Computed values

| Crystal | Symmetry | System | Theory | Remark | Result |
|---|---|---|---|---|---|
| gas-phase reaction e + GeClI → GeCl + I⁺ + 2e | - | - | CCSD(T)//ωB97X-D3(BJ) | not checked against measurements | thermochemical threshold at 0 K 12.94 eV |
| [TeO₂(OH)₂]²⁻ anion in water | - | seesaw, singlet | B3LYP-D4/C-PCM with no outer waters | - | Te–oxo bond length 1.891 Å; Te–OH bond length 2.196 Å |
| 2×1-reconstructed (100) face of germanium with each row consisting of identically oriented OH–Ge–Ge–H dimers | - | band of the Hf-N stretch of N bonded to two C and Hf (mixed with the skeletal bend at CH2 bonded to C and N; the 3rd highest in wavenumber of 3 such; one mode per cell) at the reacting site after the step O-H* + Hf(NEtMe)4 → O-Hf(NEtMe)3* + HNEtMe, 1.3 nm² cell | DFT-PBEsol | the product may have lower forms | harmonic normal-mode frequency 385 cm^-1 |
| monoclinic ZrO2 | P21/c | Nb on Zr's site next to interstitial H, charge 0, C1 symmetry | RPBE at r²SCAN's lattice | - | H–Nb bond length at the defect 1.734 Å |
| amorphous In-Ga oxide (In:Ga = 2:1) | - | O atom (bonded to 4 In; 3.24 Å from the defect) at interstitial H (charge +1; as a hydroxyl; nearest metals Ga at 2.3 Å, Ga at 2.5 Å, In at 2.7 Å, In at 3.1 Å and In at 3.3 Å) | HSE06 on r²SCAN geometries | such values missed their lab check; a learned potential made the glass; includes a lasting rearrangement of the glass | C_Q(¹⁷O) 1.45 MHz |
| interstitial O at the coincidence interface of Al3Sc(111) with Ta-terminated WC-type TaN(0001) | - | one solute atom per 0.87 nm², matched at 1:4 surface cells, rotated by 0°, TaN strained by -1.6% and -1.6% | DFT-r2SCAN | this method missed its lab check; an idealized interface, with no sites tried inside the TaN; the host has moments that may be an artifact; the conductor would break within itself first | Rice-Wang change in work of separation per solute atom, solute on the Al₃Sc fracture surface (negative if embrittling) -1.47 eV; ΔW_sep/A, solute on the Al₃Sc fracture surface -0.27 J/m2 |
| chain-C6 adsorbed on Al/Ni-terminated NiAl(110) | - | chain-C6: a chain of bare carbon atoms | r²SCAN+rVV10//rev-vdW-DF2 | the same calculation in rev-vdW-DF2 missed its lab check | ΔE_form (ref. CH₄(g) and H₂(g)) 12.66 eV |
| the gas-phase dissociative electron attachment e⁻ + BH2(SMe) → BH(SMe) + H⁻ | - | - | PBE0-D3(BJ)//ωB97X-D3(BJ) | not checked against measurements | thermochemical threshold at 0 K 3.64 eV |
| dimerized silicon (100)-(2×1) with one Si–H bond per dimer atom | - | reaction Si-H* + Si2Cl6 → Si-Cl* + SiH(SiCl3)Cl2 (ligand's swap with surface hydrogen; SiCl3 = trichlorosilyl), 1.18 nm² cell | r²SCAN+rVV10 | its k-points omit Γ, so the gap may be too wide | energy of the slab's highest occupied state with respect to vacuum prior to reaction -5.26 eV; vacuum-referenced LUMO level of the slab prior to the reaction -3.56 eV; post-reaction HOMO level of the slab relative to E_vac (any gaseous by-product removed) -5.46 eV |
| aqueous cleavage of the Si-O bond of Si(OSiH3)2(CH3)-OSiH3 (a cluster model of a low-k organosilicate) by water (helped by F⁻) | - | 3 further explicit waters, etchant at 1 mol/L, an alternative to the lowest path found, direct path with no adduct | r²SCAN-D4/SMD//B3LYP-D4 | this method missed its lab check | largest free energy barrier at 25 °C measured from the reactants or any preceding minimum 108.8 kJ mol⁻¹ |
| F_O in amorphous In-Ga-Zn-O (In:Ga:Zn = 4:2:3) | - | at an O site originally bonded to In at 2.09 Å, In at 2.19 Å, In at 2.24 Å, In at 2.28 Å | HSE06 (relaxed in HSE06) | a learned potential made the glass; not checked against measurements; one site in one model | energy of the oxygen vacancy filling reaction with half a molecule of F₂ (defect charge +2 unfilled and +1 filled, Fermi level at the conduction band minimum, negative if favoured) -4.18 eV |
| Al(Me-amd)Cl₂(ads) → AlCl₂(ads) + Me-amd(ads) on RhAl(110) (Al/Rh-terminated) | - | Me-amd: N,N'-dimethylacetamidinate | RPBE//rev-vdW-DF2 | - | energy barrier for the surface reaction from the adsorbed initial state 0.04 eV; transition-state energy relative to the gas-phase reactant 0.13 eV |
| Si₃₂P₄O₇₄ model of phosphosilicate glass with one phosphorus atom per eight silicon atoms | - | reaction Si-O + HCl → Si-Cl + H-O of one molecule with one Si-O bond, at one 1.63 Å bond picked for a low product, with the attacked Si bonded to 4 O, and the leaving O to 2 Si at an angle of 137° to the bond | PBE0-D3(BJ) on r²SCAN+rVV10 geometries | the same calculation in r2SCAN+rVV10 missed its lab check on reaction energies; the glass is a bond-switching model | reaction energy relative to the gas-phase molecule and the pristine glass (negative = exothermic) -0.26 eV |
| pristine α-Al₂O₃(0001) | - | C atom (bonded to 3 H and Si; C-Si 1.88 Å) of intact adsorbed SiMe2(NMe2)2, coverage 0.73 per nm² | r²SCAN ΔSCF on r²SCAN+rVV10 geometries | its lab check passed, but had no case like this; at best metastable, as a reacted form is lower | C 1s core ionization energy (relative to the vacuum level of the surface with no adsorbate, calibrated using one experimental peak) 290.37 eV |
| amorphous MoO3 with 4.1 OH per nm² (a model of molybdenum's native oxide) | - | reaction O-H* + Ru(tmm)(CO)3 → O-Ru(CO)3(tmm·H)* (Ru(tmm)(CO)3 = tricarbonyl(trimethylenemethane)ruthenium) at a full inhibitor layer of acetic acid (bound by AcOH + OH* → C2H3O2* + H2O; 4.1 per nm²), less one molecule per cell,, 1.46 nm² cell, gas at 10 Pa | transition-state theory on r²SCAN+rVV10 | not checked against measurements; a structure isn't fully relaxed; from a constrained structure, not a true saddle; one patch of a glass that a learned potential made; the product can fall back, so it assumes a further step that takes 1 s; the reference layer relaxed to a lower form; with estimated vibrations | log10 of the site-normalised net rate (s⁻¹) at 150 °C, parallel reactions not considered -6.8; log10 of the site-normalised net rate (s⁻¹) at 250 °C, parallel reactions not considered -8.0; log10 of the site-normalised net rate (s⁻¹) at 350 °C, parallel reactions not considered -8.9 |
| amorphous InGaZnO4 (cooled at 3 K/ps) | - | O atom (bonded to 1 In, 1 Ga and 2 Zn; 2.82 Å from the defect) at an O vacancy (charge 0; the missing O was bonded to 2 Ga and 1 Zn; nearest metals Ga at 1.4 Å, Zn at 1.4 Å, Ga at 2.1 Å, Zn at 3.5 Å and Zn at 3.6 Å) | DFT-r2SCAN | such values missed their lab check; a learned potential made the glass; the sign means little, as η is near 1 | C_Q(¹⁷O) 1.82 MHz; EFG asymmetry parameter η 0.92 |
| reaction of WF₆ with CH₃OH to form W(CH₃O)F₅ and HF in the gas phase | - | - | r²SCAN-D4//ωB97X-D3(BJ) | the same calculation in ωB97M-V missed its lab check on activation energies | activation enthalpy at 298 K relative to the separated reactants on the singlet surface 41.7 kJ mol⁻¹ |
| amorphous Si2N2O | - | reaction Si-N + NH3 → Si-NH2 + H-N of one molecule with one Si-N bond, at one 1.79 Å bond picked for a low transition state, with the attacked Si bonded to 4 N, and the leaving N to 3 Si at angles of 93° and 156° to the bond | rev-vdW-DF2 on r²SCAN+rVV10 geometries | not checked against measurements; a learned potential made the glass | insertion energy of the intact molecule from the gas phase to a site beside the bond in the empty glass -0.26 eV |
| gaseous Fe(CO)(NO)2 | - | name: carbonyldinitrosyliron | ωB97X-D3(BJ) | - | d(Fe–C) 1.939 Å; centre-to-ligand Fe–N distance 1.749 Å; C–Fe–N interatomic angle 109 degrees; N-Fe-N bond angle 143 degrees |
| interstitial H near the interface of HfO2/SiO2 on Si(001) | - | 1.6 Å into the amorphous SiO2 from interface 1, the upper (001) face of Si against SiO2, bonded to 1 Si at charge +1, bonded to 1 Si at charge -1, Fermi level at the VBM of Si, against H2 molecules | HISS | one site in one model; probably a metastable form; not converged with the cell's size; not checked against measurements | formation energy, charge state +1 0.79 eV |
| amorphous gallium zinc oxide with an atomic Ga:Zn ratio of 5:1 | - | H atom (neighbours Ga at 1.58 Å (which has 3 O), Ga at 2.06 Å (5 O); nearest O at 2.42 and 2.62 Å) at an O vacancy holding one H (charge +1; as H on metal; the missing O was bonded to 3 Ga; nearest metals Ga at 1.8 Å, Ga at 2.0 Å, Ga at 2.0 Å, Zn at 3.2 Å and Ga at 3.4 Å) | LAK on r²SCAN geometries | such values missed their lab check, which had only other elements; a learned potential made the glass; includes a lasting rearrangement of the glass | NQCC C_Q for ²H 0.082 MHz; EFG asymmetry parameter η 0.24 |
| F-covered Nb(110) (0.8 F atoms per nm² on the terrace) | - | etch step *NbF3 + *F → NbF4(g) (the Nb is an adatom, and takes F from the terrace), 1.23 nm² cell | rev-vdW-DF2//r²SCAN+rVV10 | not checked against measurements; the open-shell product is less sure | ΔE_rxn including desorption of the products 3.32 eV; ΔE_des of the gaseous product 2.80 eV; desorption energy of the gaseous product relative to its most stable adsorbed state found 3.43 eV |
| AlP | No. 216 | extrinsic SF on (111) | LDA on r²SCAN geometries | not checked against measurements | planar fault energy 8.8 mJ/m² |
| WCl₃Br⁺ formation from gas-phase WCl₃Br₂ (e⁻ + WCl₃Br₂ → WCl₃Br⁺ + Br + 2e⁻) | - | - | ωB97M-V//ωB97X-D3(BJ) | not checked against measurements | thermochemical threshold at 0 K 10.07 eV |
| the fcc Ir(111) / 4 atomic planes of bcc Nb(110) / fcc Ir(111) junction | - | listed from the bottom up, matched at 6:5:6 surface cells, strained by up to 0.8%, each crystal's close-packed rows turned from the last one's by 19° then 19°, the two leads aligned | DFT-r2SCAN | an idealized interface | net Bader charge per unit area of the lower Ir -6.2 e/nm²; net Bader charge of the Nb normalized to interface area 12.5 e/nm²; net Bader charge of the upper Ir normalised to interface area -6.2 e/nm² |
| the gas-phase dissociative electron attachment e⁻ + MoO2Cl(OiPr) → MoOCl(OiPr)⁻ + O | - | - | B2GP-PLYP-D3(BJ)//ωB97X-D3(BJ) | not checked against measurements | thermochemical threshold at 0 K 5.20 eV |
| amorphous gallium zinc oxide with an atomic Ga:Zn ratio of 2:1 | - | Ga atom (bonded to 4 O; 3.83 Å from the defect) at an O vacancy (charge +2; the missing O was bonded to 3 Ga; nearest metals Ga at 2.2 Å, Ga at 2.2 Å, Ga at 2.8 Å, Ga at 3.3 Å and Zn at 3.4 Å) | HSE06 on r²SCAN geometries | such values missed their lab check; a learned potential made the glass; includes a lasting rearrangement of the glass | ⁷¹Ga C_Q -10.8 MHz |
| a-SiCN:H with 39 at.% H (modeled as Si₃₆N₂₂C₂₈H₅₄) | - | reaction Si-H + HBr → Si-Br + H2 of one molecule with one Si-H bond, at one 1.49 Å bond picked as typical, with the attacked Si bonded to 2 H and 2 C, and the leaving H to 1 Si | r²SCAN on r²SCAN+rVV10 geometries | the same calculation in r2SCAN+rVV10 missed its lab check on reaction energies; the glass is a bond-switching model | reaction energy ΔE (from the isolated molecule and bare glass, byproduct released as gas, negative if favorable) -0.62 eV |
| aqueous [Ba(C6H4O2)(H2O)7] | - | capped square antiprismatic, singlet, ligand bound by 2 phenolic O; ligand, in any protonation state: catecholate | ωB97M-V/SMD//B3LYP-D4 with 12 explicit outer waters | - | sum of IAO charges on the outer-shell water molecules -0.05 e |
| (101)-oriented α-cristobalite SiO₂ with a single-silanol surface concentration of 4.9 × 10¹⁴ cm⁻² | - | surface O atom (bonded to Si, and to Si of the adsorbate; level with the adsorbate-free surface's top heavy atom) beside the adsorbed product of the step O-H* + SiMe2(NMe2)2 → O-SiMe(NMe2)2* + CH4, coverage 0.61 per nm² | r²SCAN ΔSCF on r²SCAN+rVV10 geometries | its lab check passed, but had no case like this; the product may have lower forms | O 1s core ionization energy (relative to the vacuum level of the surface with no adsorbate, calibrated using one experimental peak) 537.62 eV; XPS chemical shift of O 1s from the substrate component -0.36 eV; initial-state contribution to the O 1s core-level shift relative to the substrate peak -0.27 eV; final-state component of the O 1s CLS (referenced to the substrate line) -0.09 eV |
| CHCCHC adsorbed on Al-terminated θ-CuAl2(001) | - | - | rev-vdW-DF2 | the surface itself rearranges | d(C_ads–Al_surf), shortest 1.95 Å; d(C_ads–Cu_surf), shortest 2.06 Å; maximum C–C bond distance in the adsorbate 1.52 Å; longest C-H bond length in the adsorbate 1.11 Å |
| gas-phase reaction IrF6 → IrF5 + F | - | - | a collision-limit estimate on PBE0-D3(BJ) with Lindemann falloff | not checked against measurements | log10 of the upper limit to the rate constant in s⁻¹ at 300 °C in 100 Pa of N₂ -9.2 |